According to r2SCAN+rVV10//rev-vdW-DF2, the surface reaction AlH3_ads → AlH2_ads + H_ads on single-crystal Ru(0001) (remark: the same calculation in rev-vdW-DF2 missed its lab check) has a transition-state energy relative to the adsorbed reactant of 0.09 eV and a transition-state energy relative to the gas-phase reactant of -4.07 eV.

According to transition-state theory on RPBE with r2SCAN+rVV10's prefactor, a single W adatom on the Cu(100) surface alloy with 25 at.% Sn in the outermost layer (remark: not checked against measurements; the adatom is metastable, as it's lower once it enters or rearranges the surface; the added element's arrangement is assumed) has a single-path hopping rate in the most favorable direction at 25 °C of 660000 s⁻¹, a single-path hopping rate in the most favorable direction at 100 °C of 1.3e+07 s⁻¹, a single-path hopping rate in the most favorable direction at 250 °C of 3.7e+08 s⁻¹ and a single-path hopping rate in the most favorable direction at 400 °C of 2.4e+09 s⁻¹.